First-principles data

Cs2LiIrCl6 (Fm-3m) was studied in HSE12s, where its calculated bandgap equals 3.32 eV. AgMgAsS4 (I-4, #82) was studied in GW (G0W0 from r2SCAN), where its calculated bandgap equals 3.02 eV.